* rhombohedral Ag2Cl6InNa (R3, no. 146): DFT (LDA) (remark: doubtful) hole mass (harmonic mean over directions) 2.163 m_e
* scheelite lutetium orthovanadate: DFT (r2SCAN) hole mass (harmonic mean over directions) 2.107 m_e
* polar orthorhombic hafnium dioxide (Pca2_1, no. 29), uniaxial strain ∥ [001]: -2.25%: DFT (r2SCAN) hole mass (harmonic mean over directions) 1.973 m_e, energy relative to the unstrained cell 6.220 meV/atom, uniaxial stress, positive in tension -7.843 GPa
* tetragonal tricesium hexafluoroaluminate (Cs3AlF6) (I4/m, no. 87): hybrid DFT (HSE06) (remark: doubtful) hole mass (harmonic mean over directions) 7.314 m_e
* trigonal CdHg3S8Zn4 (P3m1, no. 156): DFT (r2SCAN) hole mass (harmonic mean over directions) 0.397 m_e, shear modulus (Hill average) 22.07 GPa, Young's modulus (Hill average) 59.59 GPa, elastic constant C11 92.14 GPa, elastic constant C12 50.72 GPa
* cubic calcium metasilicate perovskite: AM05 hole mass (harmonic mean over directions) 0.863 m_e
* triclinic C6H8F4Hg2N2 (P-1, no. 2): HSE06+D3(BJ) (remark: doubtful) hole mass (harmonic mean over directions) 1.712 m_e
* orthorhombic Pb4Se2SnTe3 (Imm2, no. 44), biaxially strained by +4.5% in the (010) plane: DFT (r2SCAN) hole mass (harmonic mean over directions) 0.206 m_e, energy relative to the unstrained cell 26.49 meV/atom, mean in-plane stress, positive in tension 2.584 GPa
* BaSrSn2Se4 (P2/m): hybrid DFT (HSE06) (remark: doubtful) hole mass (harmonic mean over directions) 0.335 m_e
* Pb4GeSe2Te3 (I4mm): DFT (PBEsol) hole mass (harmonic mean over directions) 0.131 m_e
* orthorhombic HgMg2SeTe2 (C222, no. 21): r2SCAN+SOC hole mass (harmonic mean over directions) 0.456 m_e
* orthorhombic CaCdMg2Se4 (Fmmm, no. 69): SCAN+rVV10 (remark: doubtful) hole mass (harmonic mean over directions) 0.469 m_e
* triclinic C7H7ClO4 (P-1, no. 2), P = 1 GPa: rVV10 (remark: doubtful: two programs disagree under rVV10) hole mass (harmonic mean over directions) 3.965 m_e
* C26H8Br2F14N2O4 (P-1), at 2 GPa: r2SCAN+rVV10 (remark: doubtful) hole mass (harmonic mean over directions) 4.832 m_e
* KTlO (C2/m), -3.6% uniaxial strain along [010], other dimensions held: TASK hole mass (harmonic mean over directions) 1.664 m_e
* Ta2SnO6 (C2/c), -4.5% biaxial strain in the (010) plane: DFT (PBEsol) hole mass (harmonic mean over directions) 0.913 m_e, energy relative to the unstrained cell 33.08 meV/atom, mean in-plane stress, positive in tension -9.402 GPa
* monoclinic La2NbO8Ta (C2, no. 5), biaxially strained by -0.8% in the (100) plane: SCAN (remark: doubtful) hole mass (harmonic mean over directions) 2.044 m_e
* rhombohedral ordered Hg0.5Zn0.5O (R-3m, no. 166): SCAN (remark: doubtful) hole mass (harmonic mean over directions) 1.252 m_e
* BaGa2In2O7 (R32): hybrid DFT (HSE06) (remark: doubtful) hole mass (harmonic mean over directions) 6.451 m_e
* anatase TiO2 (I41/amd), +2.25% shear strain between [001] and [100]: BLYP hole mass (harmonic mean over directions) 1.521 m_e, energy relative to the unstrained cell 1.021 meV/atom, shear stress 1.065 GPa; vs measured: unstrained TiO2 (anatase, I41/amd): hole mass = 0.8 m_e (298 K)
* trigonal O8P2SrTi (P-3m1, no. 164): DFT (PBEsol) (remark: doubtful) hole mass (harmonic mean over directions) 1.952 m_e
* hexagonal As2Ba3BiNa3 (P-62m, no. 189), P = 3 GPa: DFT (r2SCAN) hole mass (harmonic mean over directions) 0.299 m_e
* Ge7Si5 (Pm): DFT (r2SCAN) hole mass (harmonic mean over directions) 0.144 m_e
* tetragonal Cs2H5In (P4/mmm, no. 123), uniaxial strain ∥ [110]: -1%: TASK hole mass (harmonic mean over directions) 1.077 m_e
* SO3 (P21/c), -1% uniaxial strain along [001]: r2SCAN+D3(BJ) hole mass (harmonic mean over directions) 3.308 m_e, energy relative to the unstrained cell 0.321 meV/atom, uniaxial stress, positive in tension -0.259 GPa
* Li2ThAs2 (P-3m1): LDA+SOC hole mass (harmonic mean over directions) 0.411 m_e
* Li2MgCdP2 (P-4m2): rMGGAC hole mass (harmonic mean over directions) 0.388 m_e
* orthorhombic carbon tetrabromide (CBr4) (Cmc2_1, no. 36): rev-vdW-DF2 hole mass (harmonic mean over directions) 1.529 m_e
* cubic Cl6Rb2Se (Fm-3m, no. 225): DFT (PBEsol) hole mass (harmonic mean over directions) 2.053 m_e, shear modulus (Hill average) 7.75 GPa, Young's modulus (Hill average) 19.61 GPa, elastic constant C11 21.85 GPa, elastic constant C12 9.89 GPa
* cubic sodium niobium oxide (NaNbO3) (Pm-3m, no. 221), P = 4 GPa: DFT (r2SCAN) (remark: doubtful) hole mass (harmonic mean over directions) 1.568 m_e
* tetragonal Se2TeZn3 (I-4m2, no. 119), uniaxial strain ∥ [100]: +3%: MN15-L hole mass (harmonic mean over directions) 0.288 m_e, median energy of the optical transitions 5.404 eV
* BaCaNH (P63mc), +1.2% uniaxial strain along [0001]: vdW-DF-cx (remark: doubtful) hole mass (harmonic mean over directions) 1.740 m_e